cubic Ba3Ir4Ga4 (I-43m)
functional: r2SCAN
cell volume per atom: 22.4 Å³ per atom

Sc6SiAs2Te3 (C2/m)
functional: r2SCAN
scandium 3d occupation number per atom: 1.8
occupied Sc 3d band centre relative to EF: -2.78 eV
silicon 3p occupation number per atom: 3.4
occupied Si 3p band centre relative to EF: -2.13 eV
arsenic 4s occupation number per atom: 1.6
occupied As 4s band centre relative to EF: -11.45 eV

monoclinic YAcW2N6 (C2/c)
functional: r2SCAN
enthalpy of formation: -1.24 eV atom⁻¹

orthorhombic BaAl2Sn2 (Pnma), 119Sn Mössbauer resonance
functional: r2SCAN
average Mössbauer isomer shift (IS) referenced to CaSnO3 or SnO2: 1.85 mm/s